Computed values

According to HSE, KAgO2 (Cmcm) has a bulk modulus calculated with the HSE06 hybrid functional of 34 GPa, an elastic shear modulus μ at the HSE06 level of 16 GPa and a modulus of elasticity (HSE06) of 43 GPa.